We ran a mean-field microkinetic model on rev-vdW-DF2 (worse than guessing on published processes) on thermal ALD of Al3Sc on Al/Sc-terminated Al3Sc(111) from Sc(acac)3, then Al(N(CH3)2)3, then H2 (doses: 10 Pa for 2 s then 100 Pa for 10 s then 100 Pa for 10 s, with 5 s purges, acac: acetylacetonate) (remark: this model missed its lab check; the model has no sink for the precursor's carbon, so any that stays limits growth; saturation is unsure, as dense layers rebuild the surface; no growth of Al3Sc, with solid ScN favoured; that may be false, as this functional puts deposition too far uphill) and found that its net areal density of Al atoms added per cycle at 100 °C is 0.00 atoms/nm² and its net areal density of Sc atoms added per cycle at 100 °C is 0.00 atoms/nm². When thermal ALD of NiAl on Al/Ni-terminated NiAl(110) from Ni(CH2CHCH2)Cp, then Al(CH3CH(CH2)CH3)3 (doses: 10 Pa for 2 s then 100 Pa for 10 s, with 5 s purges) is calculated with a mean-field microkinetic model on RPBE//rev-vdW-DF2 (worse than guessing on published processes) (remark: this model missed its lab check; the model has no sink for the precursor's carbon, so any that stays limits growth; no growth of NiAl; that may be false, as this functional puts deposition too far uphill), the net areal density of Al atoms added per cycle at 400 °C is 0.00 atoms/nm² and the net areal density of Ni atoms added per cycle at 400 °C is 0.00 atoms/nm². When TiAl thermal ALD (TiI4 → Al(CH3)2Cl → H2) on Al-terminated gamma-TiAl(110) (doses: 10 Pa for 2 s then 100 Pa for 10 s then 100 Pa for 10 s, with 5 s purges) is calculated with a mean-field microkinetic model on optB88-vdW//rev-vdW-DF2 (worse than guessing on published processes) (remark: this model missed its lab check; saturation is unsure, as dense layers rebuild the surface; the cycles deposit an excess of the co-reactant's metal, with solid C favoured; the co-reactant alone keeps depositing its own metal), the net areal density of Al atoms added per cycle at 400 °C is 5.7 atoms/nm² and the net areal density of Ti atoms added per cycle at 400 °C is 0.00 atoms/nm². When thermal ALD of RuAl on Al-terminated RuAl(100) using Ru3(CO)12 followed by Al(N(CH3)2)3 and then H2 (doses: 10 Pa for 2 s then 100 Pa for 10 s then 100 Pa for 10 s, with 5 s purges) is calculated with a mean-field microkinetic model on rev-vdW-DF2 (worse than guessing on published processes) (remark: this model missed its lab check; growth from the precursor alone may be false; the model has no sink for the precursor's carbon, so any that stays limits growth; the cycles deposit an excess of the co-reactant's metal, off the film's composition, with solid C favoured; the co-reactant alone keeps depositing its own metal), the net areal density of Al atoms added per cycle at 400 °C is 630 atoms/nm² and the net areal density of Ru atoms added per cycle at 400 °C is 0.28 atoms/nm². We ran a mean-field microkinetic model on r²SCAN+rVV10//rev-vdW-DF2 (worse than guessing on published processes) on thermal ALD of Al3Ti on Al-terminated Al3Ti(110) from Ti(N(CH3)2)2Cl2, then AlCl3, then H2 (doses: 10 Pa for 2 s then 100 Pa for 10 s then 100 Pa for 10 s, with 5 s purges) (remark: this model missed its lab check; growth from the precursor alone may be false; the model has no sink for the precursor's carbon, so any that stays limits growth; saturation is unsure, as dense layers rebuild the surface; no growth of Al3Ti; that may be false, as this functional puts deposition too far uphill) and found that its net areal density of Al atoms added per cycle at 100 °C is 0.00 atoms/nm² and its net areal density of Ti atoms added per cycle at 100 °C is 0.00 atoms/nm².